First-principles data

TPSS run on InGaS3 [Cc] (remark: doubtful) finished: hole mass (harmonic mean over directions) = 0.955 m_e
SevenNet-0 (machine-learned potential) run on ordered Ba2Zn0.25Hg0.75As0.5P1.5 [P1] (remark: doubtful: it relaxed to a cell whose proportions differ from the given one's by over 8%) finished: formation energy = -0.88 eV/atom
WC run on Fe2ZrO5 [Cmcm] finished: calculated widest gap near the Fermi level = 0.572 eV, calculated gap between filled and empty levels = 0.572 eV
DFT (r2SCAN) run on Mg4Bi2N [I4/mmm] finished: volume = 20.2 Å³/atom
r²SCAN+SOC run on LaAg3Al (100) surface [I4mm], 6.4 Å thick film (remark: doubtful) finished: density of states within about 0.2 eV of the Fermi level = 0.702 states/eV per atom
HISS run on ZrS2Br2, sheet finished: electron affinity = 4.27 eV
r²SCAN+D3(BJ) run on ZrTeS4 [C2/m], sheet, 2 layers finished: ionization potential = 6.08 eV
MS-PBEl run on Cs4AuHCl2 [P2/m], Te(Cl) (site 1 of 2), on 1 of 8 sublattice sites finished: net spin moment of the cell = 1 μB, largest spin moment on one atom = 0.416 μB
hybrid DFT (HSE06) run on Ag2In [I41/amd] finished: density of states within about 0.4 eV of the Fermi level = 0.256 states/eV per atom
r²SCAN+D3(BJ)-ATM run on Pd4Cu3As [I4/mmm], neutral Pd-on-Cu antisite (next to 1 As, 5 Cu and 8 Pd), 32-atom cell, from the pure elements finished: formation energy = 0.09 eV
DFT (PBEsol) run on NbNi5 [F-43m], Au substituting for Ni (16-fold site), 20% Au finished: density of states within about 0.4 eV of the Fermi level = 0.750 states/eV per atom
MACE-MPA-0 (machine-learned potential) run on SnGeTa2O6 [C2] finished: formation energy = -2.25 eV/atom